Simulation summary

- Si(001)/SiO₂ interface, model 3, Si dangling bond (backed by three Si, a centre of the Pb family) with P in place of the Si near the interface, located in Si, interface 1 at a distance of 0.9 Å: HSE06 hybrid DFT (remark: one site in one model; shallow levels aren't counted) stable charge q for E_V ≤ E_F ≤ E_C of Si 0.00 e